DFT results

1. ruthenium manganese oxide Ru₃MnO₈ (C2/m, No. 12): GGA-PBE minimum distance from O to its nearest neighbors 1.925 Å, longest O bond length in the first coordination shell 2.003 Å
2. ordered Mg₀.₂₅Zn₀.₇₅O (Pm, No. 6): GGA-PBE minimum distance from O to its nearest neighbors 1.981 Å, longest O bond length in the first coordination shell 2.021 Å
3. titanium hafnium niobium oxide TiHf₂NbO₈ (P2, No. 3): GGA-PBEsol minimum distance from O to its nearest neighbors 1.964 Å, longest O bond length in the first coordination shell 2.098 Å
4. SiGeO4 (P21/c): r²SCAN minimum distance from O to its nearest neighbors 1.755 Å, longest O bond length in the first coordination shell 1.888 Å
5. SbP₄TaO₁₀ (Pc, No. 7): GGA-PBE minimum distance from O to its nearest neighbors 1.581 Å, longest O bond length in the first coordination shell 2.064 Å
6. TiSiO₄ (P2/c, No. 13): GGA-PBEsol minimum distance from O to its nearest neighbors 1.784 Å, longest O bond length in the first coordination shell 1.936 Å
7. ordered Mg₀.₃₇₅Zn₀.₆₂₅O (Pm, No. 6): DFT-LDA minimum distance from O to its nearest neighbors 1.939 Å, longest O bond length in the first coordination shell 1.972 Å
8. lanthanum lutetium yttrium oxide LaLuY₂O₆ (Pm, No. 6): r²SCAN minimum distance from O to its nearest neighbors 2.172 Å, longest O bond length in the first coordination shell 3.072 Å